1. SiCl₂I₂ on the Co/Si-terminated (110) surface of CoSi₂: rev-vdW-DF2 ΔE_ZPE upon adsorption 0.01 eV, total net Bader charge summed over the adsorbate atoms 0.09 e, work-function difference between the surface with and without the adsorbate, one adsorbate per 1.21 nm² -0.57 eV, highest harmonic wavenumber of the adsorbate 565 1/cm
2. MeCpH adsorbed on Rh(100), MeCpH: 1-methylcyclopentadiene: rev-vdW-DF2 ΔE_ZPE upon adsorption -0.03 eV, total net Bader charge summed over the adsorbate atoms -0.12 e, work-function difference between the surface with and without the adsorbate, one adsorbate per 1.16 nm² -0.90 eV, highest harmonic wavenumber of the adsorbate 3081 1/cm